DFT results

LDA predicts that Ag₂Al₃In in Fmm2 has an electronic density of states near the Fermi level (within about 0.2 eV) of 0.378 states/eV per atom.

r2SCAN+D4 predicts that HgS in P6₃/mmc has an electronic density of states near the Fermi level (within about 0.2 eV) of 0.178 states/eV per atom and a mean Fermi speed of 4.197 10⁵ m/s.

SCAN gives HfSe₂ in P6₃/mmc (remark: doubtful) an electronic density of states near the Fermi level (within about 0.2 eV) of 0.077 states/eV per atom.

GGA-PBEsol predicts that Bi₂Ni₃Sn₂ in Cm has an electronic density of states near the Fermi level (within about 0.2 eV) of 0.448 states/eV per atom.

GGA-PBE predicts that VNb2TaC4 in R3m has an electronic density of states near the Fermi level (within about 0.2 eV) of 0.405 states/eV per atom.

GGA-PBE gives CoCuFePd in Pmmm an electronic density of states near the Fermi level (within about 0.2 eV) of 0.797 states/eV per atom, a mean Fermi speed of 3.050 10⁵ m/s, a spin polarization near E_F of -66.40 % and a largest atomic spin magnetic moment of 3.019 μB.

r²SCAN predicts that Sn2Ge5Si in P3m1 (+2.4% shear strain between [0001] and [11-20]) has an electronic density of states near the Fermi level (within about 0.2 eV) of 0.075 states/eV per atom, a strain energy per atom of 1.616 meV per atom and a shearing stress of 0.849 GPa.

r²SCAN predicts that alpha-NbPd₃ (biaxial ε_∥ = +0.8%, (100) plane) has an electronic density of states near the Fermi level (within about 0.2 eV) of 0.454 states/eV per atom, a mean Fermi speed of 4.752 10⁵ m/s, a strain energy per atom of 1.348 meV per atom and an avg. in-plane stress (+ = tension) of 1.786 GPa.